{"compound": "tetragonal ZnLuCa", "space_group": "I4mm", "method": "r2SCAN", "enthalpy of formation [eV per atom]": -0.16}
{"compound": "tetragonal BiAlSr2O6", "space_group": "I4/m", "method": "SevenNet-0 (machine-learned potential)", "enthalpy of formation [eV per atom]": -2.27}
{"compound": "cubic LaBa3", "space_group": "Fm-3m", "method": "MS2", "enthalpy of formation [eV per atom]": 0.18}
{"compound": "trigonal Na3BrF2", "space_group": "P-3m1", "method": "HSE06", "enthalpy of formation [eV per atom]": -2.35}
{"compound": "monoclinic Mo3S4SeTe", "space_group": "Cm", "method": "vdW-DF", "remark": "doubtful: it includes the strain energy of another functional's geometry", "enthalpy of formation [eV per atom]": -0.77}
{"compound": "hexagonal ZnMg2Te3", "space_group": "P63/mcm", "method": "PBEsol", "enthalpy of formation [eV per atom]": -0.64}
{"compound": "rhombohedral SnGe2Si3N8", "space_group": "R-3m", "method": "vdW-DF3-opt1", "enthalpy of formation [eV per atom]": -0.61}
{"compound": "orthorhombic Ag2MgSiSe4", "space_group": "Pmn21", "method": "HSE06", "enthalpy of formation [eV per atom]": -0.64}
{"compound": "AgLaCu", "space_group": "P4/nmm", "method": "optB88-vdW", "enthalpy of formation [eV per atom]": -0.19}
{"compound": "Ra2LaRuO6", "space_group": "Fm-3m", "method": "PBEsol", "remark": "not the ground state", "enthalpy of formation [eV per atom]": -2.40}
{"compound": "tetragonal PbMg2GeAs4", "space_group": "I-4", "method": "PBEsol", "enthalpy of formation [eV per atom]": -0.16}
{"compound": "TaSiC2", "space_group": "R3m", "method": "r2SCAN", "enthalpy of formation [eV per atom]": -0.02}
{"compound": "chalcopyrite silver thioaluminate", "method": "HSE06", "enthalpy of formation [eV per atom]": -0.91}
{"compound": "tetragonal SnIn2CuSr", "space_group": "I4mm", "method": "r2SCAN+rVV10", "remark": "doubtful: it includes the strain energy of another functional's geometry", "enthalpy of formation [eV per atom]": -0.43}
{"compound": "orthorhombic AlMo2", "space_group": "Cmcm", "method": "PET-OMat-S (machine-learned potential)", "enthalpy of formation [eV per atom]": -0.11}
{"compound": "tetragonal InSc2Al", "space_group": "P4/mmm", "method": "PBEsol", "enthalpy of formation [eV per atom]": -0.46}
{"compound": "hexagonal Mo3Ti3Ge2Si", "space_group": "P-62m", "method": "SevenNet-0 (machine-learned potential)", "enthalpy of formation [eV per atom]": -0.64}
{"compound": "SnZn3Se4", "space_group": "R3m", "method": "HSE06", "enthalpy of formation [eV per atom]": -0.66}
{"compound": "rhombohedral SrBa3Si8", "space_group": "R32", "method": "PBEsol", "enthalpy of formation [eV per atom]": -0.43}
{"compound": "BaCd2PtSi", "space_group": "I4mm", "method": "optB86b-vdW", "enthalpy of formation [eV per atom]": -0.49}
{"compound": "orthorhombic CuCs2Fr2Br3", "space_group": "Cmmm", "method": "PET-MAD-S 1.6+D3(BJ) (machine-learned potential)", "enthalpy of formation [eV per atom]": -1.43}
{"compound": "hexagonal SrBa", "space_group": "P-6m2", "method": "RPA@r2SCAN", "remark": "doubtful: it includes the strain energy of another functional's geometry", "enthalpy of formation [eV per atom]": 0.03}
{"compound": "SrH2PbO2Cl2", "space_group": "Cm", "method": "HSE06", "enthalpy of formation [eV per atom]": -1.70}
{"compound": "orthorhombic Sn2Zr", "space_group": "Fddd", "method": "HSE06", "enthalpy of formation [eV per atom]": -0.48}